According to r2SCAN, the (11-20) face of MgCo₄Ga₃ intermetallic (space group No. 166) (10.1 Å thick layer) has a surface energy γ of 1.9 J m⁻². At the HSE06 level, the (110) face of Pd₂Cu₂Sn intermetallic (space group No. 12) (10.1 Å thick layer) (remark: doubtful: it includes the strain energy of another functional's geometry) shows a surface energy γ of 1.4 J m⁻². According to HSEsol, the (100) face of LaAg₃Al intermetallic (space group No. 107) (6.4 Å thick layer) (remark: doubtful: it includes the strain energy of another functional's geometry) has a surface energy γ of 1.1 J m⁻². According to HSE06, the (100) face of zirconium nitride (Zr₄N₃) (space group No. 139) (11.4 Å thick layer) (remark: doubtful: it includes the strain energy of another functional's geometry) has a surface energy γ of 1.6 J m⁻². According to PBEsol, the (10-10) face of BaPdAg₂ intermetallic (space group No. 166) (8.0 Å thick layer) (remark: doubtful: the cells may differ in a second way, such as a distortion that only some of them made, so their differences needn't come from the stated change) has a surface energy γ of 0.8 J m⁻². At the r2SCAN level, the (001) face of vanadium oxide (VO) (space group No. 129) (4.5 Å thick layer) shows a surface energy γ of 0.5 J m⁻². According to mBEEF, the (010) face of manganese boride (MnB₄) (space group No. 58) (16.0 Å thick layer) (remark: doubtful: it includes the strain energy of another functional's geometry) has a surface energy γ of 4.1 J m⁻². According to PBEsol, the (001) face of valentinite (Sb₂O₃) (10.8 Å thick layer) has a surface energy γ of 0.8 J m⁻². According to PET-MAD-S 1.6 (machine-learned potential), the (100) face of Ca₃Mg₂Al₇ intermetallic (space group No. 12) (13.8 Å thick layer) has a surface energy γ of 0.9 J m⁻². At the r2SCAN level, the (100) face of orthorhombic perovskite LaVO₃ (8.2 Å thick layer) (remark: not the ground state) shows a surface energy γ of 1.4 J m⁻². At the PBEsol level, the (100) face of YRh₂Ga₂ intermetallic (space group No. 129) (8.4 Å thick layer) shows a surface energy γ of 1.5 J m⁻². At the PBEsol level, the (101) face of FeZn intermetallic (space group No. 123) (10.5 Å thick layer) shows a surface energy γ of 1.9 J m⁻².